With rev-vdW-DF2 with HSE06 band edges, we obtain for H$_{i}$ in 1T-HfS$_2$ (each chemical potential set to the energy per atom of the pure element) (remark: not checked against measurements) a formation energy with Fermi level in mid gap of 0.27 eV and a most stable charge with Fermi level in mid gap of 1 e.
Calculations on the gas-phase dissociative electron attachment e⁻ + CH2FCF3 → CF3CH2 + F⁻ (parent molecule: 1,1,1,2-tetrafluoroethane) with r2SCAN-D4//ωB97X-D3(BJ) (remark: not checked against measurements) yield a thermochemical threshold energy at 0 K of 1.23 eV.
Calculations on MeCHO adsorbed on amorphous Al2O3 with 7.2 OH per nm² (0.90 intact molecules per nm²) with r2SCAN+rVV10 (remark: one small patch, and a learned potential made the glass; the surface is metastable, as it has a lower form; at best metastable, as a reacted form is lower in r2SCAN+rVV10) yield a shortest bond from adsorbate O to surface Al of 2.00 Å, a largest change in C-O bond length on adsorption of 0.026 Å, a largest change in C-C bond length on adsorption of -0.023 Å and a largest change in C-H bond length on adsorption of -0.017 Å.
Calculations on an O atom (bonded to 2 In, 1 Ga and 1 Zn; to 2 In and 1 Zn without the defect; 3.41 Å from the defect) at interstitial H (charge +1; as a hydroxyl; nearest metals Ga at 2.3 Å, Zn at 2.6 Å, In at 2.8 Å, In at 2.9 Å and In at 3.0 Å) in non-crystalline InGaZnO$_4$ with LAK on r2SCAN geometries (remark: such values missed their lab check; a learned potential made the glass; includes a lasting rearrangement of the glass) yield a quadrupole coupling C_Q of ¹⁷O of 2.15 MHz.
Calculations on an isolated pair of neutral Ti and Mo atoms (lowest electronic state found, relative to the separate atoms) with scalar-relativistic ωB97M-V (remark: not checked against measurements) yield an interaction energy (2 Å apart) of -1.163 eV.
With PBE0-D3(BJ), we obtain for the gas-phase reaction SiCl3(NHMe) → SiHCl3 + HN=CH2 a magnitude of the transition state's imaginary frequency of 753 cm-1, a C-H distance in the transition state (breaking bond) of 1.888 Å, a Si-N distance in the transition state (breaking bond) of 1.825 Å and a Si-H distance in the transition state (forming bond) of 1.620 Å.
Calculations on B on Si's site in HfSiO4 (I41/amd) (charge 0, spin 1/2, about Cs symmetry, nucleus: Hf with 8 O at 2.06 to 2.30 Å, 2.3 Å from the atom with the most spin) with PBEsol on HSE06 geometries (remark: the isotropic part lacks core polarization) yield an isotropic ¹⁷⁷Hf hyperfine coupling a of -8.74 MHz and an axial ¹⁷⁷Hf hyperfine coupling b (A∥ = a + 2b) of -0.46 MHz.
Calculations on one CO molecule in densified SiO$_2$ glass (most favorable site in one cell, center to nearest glass atom 2.56 Å before insertion, shortest contact after insertion 2.69 Å for C–O) with r2SCAN on r2SCAN+rVV10 geometries (remark: not checked against measurements; the glass is a bond-switching model) yield a solution energy (from the free gas, negative if bound) of 0.19 eV.
Calculations on the gas-phase reaction TaCl(NH2)4 → TaCl(NH2)3 + NH2 with CCSD(T)//PBE0-D3(BJ) (remark: not checked against measurements) yield a bond dissociation enthalpy at 298 K of 366.5 kJ/mol.
With harmonic transition-state theory on r2SCAN+rVV10//rev-vdW-DF2, we obtain for C$_2$H$_6$(ads) → 2 CH$_3$(ads) on CoSi(100) with Co/Si termination (remark: the same calculation in rev-vdW-DF2 missed its lab check on barriers; the slab's lower magnetic state isn't used) a log10 of the forward rate constant in s⁻¹ (200 °C) of -12.2, a log10 of the forward rate constant in s⁻¹ (300 °C) of -7.9, a log10 of the forward rate constant in s⁻¹ (400 °C) of -4.9, a log10 of the backward rate constant in s⁻¹ (300 °C, per site at unit coverages) of -9.0 and a log10 of the reaction probability per collision from the gas (300 °C) of -18.9.
With ωB97M-V//ωB97X-D3(BJ), we obtain for the gas-phase dissociation SiH2(NHtBu)⁻ → SiH(NHtBu) + H⁻ (remark: not checked against measurements) a dissociation energy at 0 K of 2.43 eV.
Calculations on Ti3O (P-31c) (r2SCAN structure) with PBEsol yield a ballistic conductance per area (across the (0001) plane) of 0.319 ×10¹⁵ S/m², a ballistic conductance per area (across the (10-10) plane) of 0.165 ×10¹⁵ S/m², a ballistic conductance per area (across the (11-20) plane) of 0.170 ×10¹⁵ S/m² and a ballistic conductance per area (across the (10-11) plane) of 0.210 ×10¹⁵ S/m².
Calculations on wz-AlN ((0001) growth plane, +1% biaxial strain) with r2SCAN+rVV10 (remark: not checked against measurements) yield a static permittivity perpendicular to c (at fixed strain) of 7.92 and a static permittivity along c (at fixed strain) of 9.34.
Calculations on the etch step (*Ge)(*Si)(*SiCl)GeCl + HCl(g) → (*Ge)(*SiCl)GeCl2 + *SiH (HCl breaking the Ge-Si back bond) on Cl-covered Si$_{0.5}$Ge$_{0.5}$(100) surface (2×1, 1 Cl on each dimer atom) (at the Ge that starts bonded to Cl at 2.16, Si at 2.41, Si at 2.47 and Ge at 2.44 Å, whose 2.41 Å bond breaks, 1.22 nm² cell) with transition-state theory on RPBE//r2SCAN+rVV10 (remark: r2SCAN+rVV10 missed its lab check on barriers; a higher saddle may lie on the way; a lower path may exist; one random arrangement of the alloy; other bonds change too) yield a log10 of the rate of crossing the barrier in s⁻¹ (from the gas at 1 Torr, per free site, 25 °C) of -37.5, a log10 of the rate of crossing the barrier in s⁻¹ (from the gas at 1 Torr, per free site, 250 °C) of -20.3 and a log10 of the rate of crossing the barrier in s⁻¹ (from the gas at 1 Torr, per free site, 600 °C) of -11.0.
With optB88-vdW//rev-vdW-DF2, we obtain for Ir(111) slab with a SiH adsorbate layer (A = 1.03 nm²) a mean formation energy per adsorbate (12.6 per nm², against SiH4(g) and H2(g)) of -1.18 eV and a mean formation energy per adsorbate (15.5 per nm², against SiH4(g) and H2(g)) of -0.60 eV.
Calculations on the reaction Br* + H* → HBr(g) (recombinative desorption) at two top atoms that surface each other across a trough (Si-Br and Si-H) on otherwise hydrogen-covered silicon (110) surface (surface supercell of 1.25 nm²) with rev-vdW-DF2//r2SCAN+rVV10 (remark: not checked against measurements) yield a reaction energy (to the separated products) of 3.11 eV, a reaction energy (to the adsorbed products, before desorption) of 2.76 eV and a desorption energy of the gaseous product of 0.35 eV.
With ωB97M-V//ωB97X-D3(BJ), we obtain for the gas-phase dissociation AlBr3(PMe3)⁺ → AlBr3 + PMe3⁺ (remark: not checked against measurements) a dissociation energy at 0 K of 0.34 eV.
Calculations on the reaction 2 MoOF4(g) + B2H6(g) → Mo(s) + MoO2F2(g) + 2 BF3(g) + 3 H2(g) with RPBE//rev-vdW-DF2 (remark: this method missed its lab check, putting depositions too far uphill) yield an electronic reaction energy of -3.85 eV, a reaction free energy with each gas at 1 bar (200 °C) of -5.88 eV, a reaction free energy with each gas at 1 bar (300 °C) of -6.24 eV and a reaction free energy with each gas at 1 bar (400 °C) of -6.60 eV.
With r2SCAN+rVV10, we obtain for a free-standing (100) film of 6 cation layers cut from polar orthorhombic (Pca21) Hf0.5Zr0.5O2 (polar axis c, Hf and Zr in alternate planes, 1×2 cell, bare, doped with 2 N for O and 1 O vacancy per 51 Å² cell, dopants in the second cation layer at the face with the lower vacuum level before doping) (remark: not checked against measurements) a solution energy (taking up NH3 and giving off H2O) of 3.152 eV per N and a change on doping in the vacuum-level step (face with the higher vacuum level before doping minus face with the lower vacuum level before doping) of -0.20 eV.
Calculations on SiIOH on Ru/Si-terminated RuSi(110) (CsCl prototype) with rev-vdW-DF2 (remark: this method missed its lab check) yield a formation energy (against H2O(g), SiH4(g), HI(g) and H2(g)) of -2.73 eV.
With r2SCAN+rVV10, we obtain for the reaction Si-O + NH3 → Si-NH2 + H-O of one molecule with one Si-O bond in Si$_{32}$C$_{16}$O$_{48}$H$_{32}$ supercell representing OSG (SiCOH) with one CH$_2$ bridge per three oxygen bridges (single site picked for low TS energy, d(Si–O) = 1.62 Å, attacked Si coordination 4 O, leaving O coordination 2 Si, ∠Si–O–Si = 135°, results at the TS) (remark: the glass is a bond-switching model) an imaginary wavenumber with the rest of the glass held still of 302 cm-1, a distance from the attacked Si to the leaving O of 2.33 Å, a distance from the attacked Si to the molecule's N of 1.80 Å, a distance from the molecule's N to the transferred H of 1.11 Å and a distance from the leaving O to the transferred H of 1.45 Å.
With B3LYP-D4/C-PCM, we obtain for the intermediate in the aqueous cleavage of the Si-O bond of Si(OH)3-OSiH3 (a cluster model of SiO2) by water (helped by F⁻) (3 further explicit waters, etchant at 1 mol/L, associative path; at this point: adduct) a Si-O distance (bond to the leaving group) of 1.767 Å.
With ωB97M-V without VV10//ωB97X-D3(BJ), we obtain for gaseous GeH2(NH2) (name: amidodihydridogermanium) a dipole moment of 1.22 D.
Calculations on Rh3Te8 (R-3) (r2SCAN structure) with HSE06 + Boltzmann transport with a constant mean free path (remark: not checked against measurements; without dispersion, so weakly bound layers or chains may lie too far apart) yield a transverse orbital magnetoresistance Δρ/ρ (averaged over three axes, with field times mean free path at 100 T nm) of 0.60 %, a transverse orbital magnetoresistance Δρ/ρ (averaged over three axes, with field times mean free path at 1000 T nm) of 23 %, a longitudinal orbital magnetoresistance Δρ/ρ (averaged over three axes, with field times mean free path at 100 T nm) of 0.42 % and a longitudinal orbital magnetoresistance Δρ/ρ (averaged over three axes, with field times mean free path at 1000 T nm) of 11 %.